Calculated properties

AgLaSi [I4<sub>1</sub>md, no. 109] (on the lattice of LaZnSi) was studied in GGA-PBEsol, where its mean density of states in a window of roughly ±0.2 eV centred on E<sub>F</sub> equals 0.800 states/eV per atom.